Calculated properties

non-crystalline Al$_2$O$_3$ layer over a non-crystalline InGa$_3$Zn$_2$O$_8$ underlayer, Al atom (bonded to 4 O at 1.81 to 2.23 Å; 1.6 Å from the defect's centre; 3.7 Å into the amorphous Al2O3 from the interface) at an O vacancy (charge 0; 5.2 Å into the amorphous Al2O3 from the interface) in a stack
functional: PBEsol ΔSCF on HSE06 geometries
remark: atoms' shifts narrowly missed their lab check; one small model of the interface; the frozen core made Al's shifts 12% off in test molecules
Al 2p CLS vs. the same atom with the defect absent: -0.93 eV
initial-state contribution to the Al 2p core-level shift relative to the same atom without the defect: -0.18 eV
final-state (screening) contribution to the Al 2p binding energy shift relative to the same atom in the defect-free structure: -0.75 eV

gaseous IF, name: iodine monofluoride
functional: ωB97M-V//ωB97X-D3(BJ)
I 5p character of the vertically ionized orbital: 90 %
F 2p character of the vertically ionized orbital: 9 %
hole-orbital RMS radius (vertical ionisation): 1.5 Å

reaction Al(C2H5)3* + Ti(N(CH3)2)2Cl2* → Al(C2H5)3Cl* + Ti(N(CH3)2)2Cl* on Al-terminated Al3Ti(110)
functional: harmonic transition-state theory on RPBE//rev-vdW-DF2
remark: the program warned about an electronic state; close to its periodic image, so may depend on the cell's size; a lower path, on which other bonds change too, may exist; a reactant or product has no intact minimum
log10 of the backward rate constant in site⁻¹ s⁻¹ at 300 °C and unit coverages: -3.7

the gas-phase ion-pair formation e⁻ + ZnCl(NiPr2) → ZnCl⁻ + NiPr2⁺ (rearranged) + e⁻
functional: PBE0-D3(BJ)//ωB97X-D3(BJ)
remark: not checked against measurements
thermodynamic threshold energy at 0 K: 5.98 eV

H$_2$ adsorbed on the N/Ti-terminated TiN(100) surface
functional: RPBE//rev-vdW-DF2
remark: the same calculation in rev-vdW-DF2 missed its lab check
adsorption energy E$_{ads}$ (negative = bound): 0.07 eV

B-doped layered hexagonal GaN (8.33% of cation sites, layers held flat), fully relaxed Ga$_{44}$B$_4$N$_{48}$ supercell, one special quasi-random structure
functional: r²SCAN+rVV10
ECN of Ga: 3.4
d$_{mean}$(Ga), bond length: 1.914 Å
ECN of B: 3.0
d$_{mean}$(B), bond length: 1.510 Å
ECN of N: 2.8
d$_{mean}$(N), bond length: 1.810 Å

MeNH2 adsorbed on bare Si(100), with buckled dimers (p(2×2)), coverage 0.85 per nm², intact
functional: HSE06-D3//r²SCAN+rVV10
remark: the same calculation in r2SCAN+rVV10 missed its lab check
adsorption energy (negative if bound): -1.94 eV

electron-impact cracking of MoOS gas to MoO⁺ + S + 2e⁻
functional: B2GP-PLYP-D3(BJ)//ωB97X-D3(BJ)
remark: not checked against measurements; a ground state's spin is unsure
thermodynamic threshold energy at 0 K: 12.39 eV

gaseous SiH(CF3), name: hydrido(trifluoromethyl)silicon
functional: PBE0-D3(BJ)//ωB97X-D3(BJ)
remark: not checked against measurements
ionization energy without geometry relaxation: 9.89 eV
ionization energy (adiabatic): 9.33 eV
vertical electron affinity EA_v: 1.76 eV
E(neutral) − E(anion) at the anion's equilibrium geometry: 1.97 eV

HfO$_2$ (Pca2$_1$, #29), $\mathrm{Al_{Hf}}$ center, charge +1, spin 1, about C1 symmetry, nucleus: Hf with 7 O at 2.08 to 2.22 Å, 2.16 Å from the atom with the most spin
functional: HSE06
remark: a lower, rearranged state exists; the electron may be partly the host's own; the isotropic part lacks core polarization
Hf-177 isotropic HFCC: -9.98 MHz
¹⁷⁷Hf anisotropic hyperfine parameter b (A∥ = a + 2b): -0.42 MHz

the gas-phase dissociative electron attachment e⁻ + BBr3(PMe3) → BBr2(PMe3) + Br⁻
functional: B2GP-PLYP-D3(BJ)//ωB97X-D3(BJ)
remark: not checked against measurements
thermodynamic threshold energy at 0 K: 0.69 eV

Pt (Fm-3m), free-standing 4.07 nm thick (111) film, 18 atomic layers
functional: PBEsol
remark: not checked against measurements
E − E$_{bulk}$ per atom at 0 K: 0.084 eV/atom
excess energy normalized by the nominal surface area at 0 K: 1.83 J/m²

LuAuAl (P-62m, #189), r²SCAN geometry
functional: r²SCAN + spin-orbit coupling
average carrier speed at the Fermi level: 5.17 ×10⁵ m/s

amorphous InGaZnO$_4$, Ga atom (bonded to 4 O; to 5 O without the defect; 2.29 Å from the defect) at an O vacancy (charge 0; the missing O was bonded to 1 In and 3 Ga; nearest metals Ga at 1.8 Å, Ga at 2.3 Å, Ga at 2.3 Å, In at 2.4 Å and Ga at 3.6 Å)
functional: HSE06 on r²SCAN geometries
remark: such values missed their lab check; a learned potential made the glass; it may ionize in a larger cell
⁷¹Ga quadrupole coupling C_Q (eQV_zz/h): 30.6 MHz

the gas-phase reaction AlH2Et → AlHEt + H
functional: PBE0-D3(BJ)
remark: not checked against measurements
bond dissociation energy at 298 K (as an enthalpy): 332.6 kJ/mol
reaction entropy ΔS$_r$ (298 K, 1 bar): 113 J/(mol K)

cyclo[C(CCHO)CCHCHCH]_ads → cyclo[C(CCO)CCHCHCH]_ads + H_ads at the rhodium (211) surface
functional: rev-vdW-DF2
remark: this method missed its lab check
activation energy from the adsorbed reactant: 0.70 eV

clean copper (111) surface, HfCl4 adsorbed on a full inhibitor layer of pivalic acid (bound by tBuCOOH → C5H9O2* + ½ H2; 3.4 per nm²), less one molecule per cell,, 1.48 nm² periodic slab, gas held at 10 Pa
functional: transition-state theory on r²SCAN+rVV10
remark: not checked against measurements; the inhibitors move aside, over an unknown barrier; with estimated vibrations
log10 θ$_{mol}$,eq (fractional, non-reactive) at 250 °C: 0.0

amorphous Ga-Zn-O with Ga:Zn = 1:5, metal with a share of the trapped electrons at an O vacancy (charge 0)
functional: r²SCAN ΔSCF
remark: not checked against measurements; a learned potential made the glass
average Ga 2p chemical shift at 4 gallium sites from the mean gallium binding energy in the defect-free film: -0.22 eV
minimum Ga 2p core-level shift (CLS) across 4 Ga sites, referenced to the mean Ga binding energy in the defect-free film: -0.80 eV
Ga 2p core-level binding energy shift relative to the Ga average in the defect-free film (maximum over 4 sites where the atom is Ga): 0.06 eV
1σ spread of the Ga 2p core-level binding-energy shift over 4 sites where that atom is Ga: 0.40 eV
average Zn 2p chemical shift at 10 zinc sites from the mean zinc binding energy in the defect-free film: 0.30 eV
minimum Zn 2p core-level shift (CLS) across 10 Zn sites, referenced to the mean Zn binding energy in the defect-free film: -0.43 eV

parallel-plate capacitor of wurtzite-type ZnO(0001) with both Pd(111) plates grounded, t$_{FE}$ = 8 cation layers, Pd (FCC) strained to match the FE, single domain, abrupt metal/FE interfaces
functional: r²SCAN+rVV10
remark: this method missed its lab check; sensitive to spin; a band edge is near the Fermi level in r2SCAN+rVV10, so carriers may spill into the film; includes any change in the interface's bonding
ferroelectric modulation of the electron barrier height (polarisation away from minus towards the electrode): -0.12 eV
n-type SBH difference between polarization states (away from minus toward the electrode, scaled to large film thickness): -0.12 eV
effective screening length λ$_{eff}$: -0.006 Å

one Pt atom on free-standing monolayer 1T-SnS2 with one S vacancy in the upper face, where it lands from below
functional: r²SCAN+rVV10
remark: this method missed its lab check
height relative to the layer mid-plane (negative below): -1.92 Å

AlN(0001) surface terminated by NH$_2$ on three quarters of the top Al and by NH$_3$ on the remaining quarter, reaction N-H* + Mo(NMe2)4 → N-Mo(NMe2)3* + HNMe2 (Mo(NMe2)4 = tetrakis(dimethylamido)molybdenum), in-plane cell area 1.00 nm²
functional: r²SCAN+rVV10
remark: not checked against measurements; a structure isn't fully relaxed; its electronic state is in doubt; the polar slab has an unscreened field
reaction energy with the products still adsorbed, referenced to the separated reactants: -0.70 eV
reaction energy for desorption of the gaseous product: 0.41 eV

gas-phase reaction SiCl3OH → SiCl2O + HCl
functional: transition-state theory on CCSD(T)//ωB97M-V with Lindemann falloff
remark: the same calculation in ωB97M-V missed its lab check on main-group rates; the saddle lies below the separated products
lg(k/s⁻¹) at 300 °C in 100 Pa of N$_2$: -10.1

bcc Mo(110) / 4 atomic planes of hcp Ti(0001) / bcc W(110) junction, bottom layer first, 15, 14 and 15 surface cells matched in that order, strain at most 1.2%, close-packed rows parallel
functional: RPBE
remark: the same calculation in r2SCAN missed its lab check; an idealized interface
work of adhesion (between the lower Mo and the Ti): 4.25 J/m²
Ti/upper W interface work of adhesion: 4.54 J/m²

Si$_{0.5}$Ge$_{0.5}$(100) 2×1 with a single H bonded to each dimer atom, etch step F2(g) → F (on a further Si) + F (on its neighbour Ge and the site's own Ge), with the surface's Ge-Ge (the named bond) parted (the first reaction of F2 near the Ge-Ge back bond of (*Ge)2(*SiH)GeH), 1.22 nm² slab cell
functional: RPBE//r²SCAN+rVV10
remark: not checked against measurements; one random arrangement of the alloy
E(product) − E(separated reactants): -4.37 eV

Si in place of one Ni atom 4.0 Å below the Ni/Si-terminated NiSi(111) surface, axes b < a < c
functional: rev-vdW-DF2
remark: this method missed its lab check on pure metals
ΔE for host + Si(s) → host with Si replacing one Ni + Ni(s, ferromagnetic): 2.39 eV

the reaction CH2NC* → CH2* + CN* on W(110)
functional: rev-vdW-DF2
N–C distance in the transition state, breaking bond: 1.91 Å
magnitude of the TS imaginary frequency with the slab atoms held fixed: 520 cm-1
net adsorbate charge at the transition state from Bader analysis: -1.71 e
ΔZPE‡ (forward): -0.11 eV

α-cristobalite SiO$_2$(101) surface with a single-silanol density of 4.9 nm⁻², reaction O-Hf(MeCp)2(OMe)* + H2O → O-Hf(MeCp)2(OH)* + MeOH (co-reactant's ligand exchange; following O-H* + Hf(MeCp)2Me(OMe) → O-Hf(MeCp)2(OMe)* + CH4; the grafted Hf is bonded to one O of the surface), in-plane supercell area 1.63 nm²
functional: r²SCAN+rVV10
remark: this method missed its lab check on barriers; a higher saddle may lie on the way
surface reaction barrier from the adsorbed reactant, E$_{act}$: 1.34 eV
E$_{TS}$ relative to separated reactants: 0.58 eV
reverse activation energy from the adsorbed products: 0.72 eV

GeCl + Br⁻ channel of DEA to gaseous GeClBr
functional: CCSD(T)//ωB97X-D3(BJ)
remark: not checked against measurements
thermodynamic threshold energy at 0 K: 0.15 eV

aqueous oxidation of the Si-Si bond of SiH3-SiH3 (a cluster model of silicon) by H2O2 with HCl, 3 further explicit waters, etchant at 1 mol/L, its parts already together, an alternative to the lowest path found, multistep oxidation
functional: r²SCAN-D4/SMD//B3LYP-D4
remark: this method missed its lab check
effective activation Gibbs energy at 25 °C (maximum rise above the lowest preceding minimum, reactants included): 138.8 kJ/mol

O vacancy with two H inside, in amorphous InZnO (cation ratio In:Zn = 1:2), 7 sites able to capture electrons sampled, E$_F$ − E$_{CBM}$ = 0
functional: DD-PBE0
remark: a learned potential made the glass; not checked against measurements
percentage of sites whose stable charge state is +2: 100 %

bixbyite In2O3 (Ia-3), interstitial Si
functional: r2SCAN
nearest-neighbour Si–O distance, charge state +4: 1.63 Å

bare W(110) vs. amorphous Si$_3$N$_4$, NH$_2$ and NH densities 4.3 and 4.3 nm⁻², initial uptake of SiH3(NSi2H6) after the inhibitor (dimethylamino)trimethylsilane (100 Pa; a layer with a one-molecule gap in each cell wherever it stays), P$_{prec}$ = 10 Pa
functional: transition-state theory on rev-vdW-DF2//r²SCAN+rVV10 (no better than guessing on published processes)
remark: this method missed its lab check on sticking probabilities; first steps on ideal surfaces, not a film's selectivity; one patch of a glass that a learned potential made; the slab has a lower form; this approach missed its lab check on selectivity; uptake on Si3N4 may be too low; uptake on W(110) may be too high
lg of the substrate-to-substrate uptake rate ratio, W(110) divided by Si$_3$N$_4$, T = 150 °C: 9.9
lg of the substrate-to-substrate uptake rate ratio, W(110) divided by Si$_3$N$_4$, T = 250 °C: 9.0
lg of the substrate-to-substrate uptake rate ratio, W(110) divided by Si$_3$N$_4$, T = 350 °C: 8.4